r2SCAN meta-GGA run on Cs2VF6 (cesium vanadium fluoride) [Cmcm, no. 63] finished: formation energy from the elements = -3.2 eV per atom
r2SCAN+U run on CrV5O6 (chromium vanadium oxide) [P-1, no. 2] finished: formation energy from the elements = -2.1 eV per atom
r2SCAN meta-GGA run on K2CaSi4 (potassium calcium silicide) [R3m, no. 160] finished: formation energy from the elements = -0.2 eV per atom
r2SCAN meta-GGA run on 3R-Fe2Ga2S5 finished: formation energy from the elements = -0.6 eV per atom
DFT (PBE) run on B2 NiAl [Pm-3m, no. 221] finished: formation energy from the elements = -0.7 eV per atom [observed: formation enthalpy -117.6 kJ/mol (298 K, solid alloy from solid Ni and Al)]
r2SCAN+rVV10 run on Rb2Na3TlSe4 (rubidium sodium thallium selenide) [P42/nnm, no. 134], no spin finished: formation energy from the elements = -1.1 eV per atom
DFT (PBE) run on EuB2C2 [I4/mcm, no. 140] finished: formation energy from the elements = -0.4 eV per atom
r2SCAN+rVV10 run on KCrSe2 (potassium chromium selenide) [R-3m, no. 166] finished: formation energy from the elements = -1.1 eV per atom
DFT (PBE) run on MgZn2-type ScRe2 finished: formation energy from the elements = -0.3 eV per atom
r2SCAN+rVV10 run on HgCrF6 (mercury chromium fluoride) [R-3, no. 148] finished: formation energy from the elements = -2.3 eV per atom
r2SCAN+rVV10 run on CuMg4O5 (copper magnesium oxide) [C2/m, no. 12] finished: formation energy from the elements = -2.5 eV per atom
r2SCAN meta-GGA run on MoAl5B2C2 [P3m1, no. 156] finished: formation energy from the elements = -0.1 eV per atom